Simulation summary

## RaO (P63/mmc, No. 194)
r²SCAN results
net moment: 0.0 μB per atom